Calculated properties

When V_O + S near the interface of a-SiO₂ on a-InGaZnO₄ (model 2) (0.4 Å into the amorphous SiO2 from interface 1) is calculated with HISS (remark: one site in one model; includes a wider rearrangement of the stack; the defect moves or rebonds away from this site; not checked against measurements), the detachment energy of sulfur as a free atom, with the charge state staying at +2 is 3.44 eV and the sulfur binding energy (positive when bound, relative to the free atom) for EF at the top of the valence band of amorphous InGaZnO₄ is 4.91 eV.

We ran HISS on a Si dangling bond (backed by two Si and one Ge, a model of the Pb1 centre) with added S near the interface of SiO₂ on Si₀.₇₅Ge₀.₂₅(001) with the in-plane lattice parameter of the Si₀.₇₅Ge₀.₂₅ fixed to that of Si (1.0 Å into the Si0.75Ge0.25 from interface 1) (remark: one site in one model; the site was built around H, so may be tight; a lower structure may be missing; the passivant also bonds to other atoms; its depth differs with its charge; not checked against measurements) and found that its detachment energy of sulfur as a free atom, with the charge state staying at -1 is 4.15 eV and its S binding energy relative to the gas-phase atom (positive when bound, electron chemical potential at the Si₀.₇₅Ge₀.₂₅ CBM) is 4.15 eV.

When a Si dangling bond (backed by three N) after S addition, near the SiO₂/Si₃N₄ interface (6.8 Å into the amorphous Si3N4 from interface 1) is calculated with HISS (remark: one site in one model; the site was built around H, so may be tight; a lower structure may be missing; the passivant doesn't stay bonded at the defect; the defect moves or rebonds away from this site; its rebonding leaves an atom further out short of a bond; not checked against measurements), the sulfur binding energy (positive when bound, relative to the free atom) for EF at the top of the valence band of amorphous Si₃N₄ is 3.60 eV.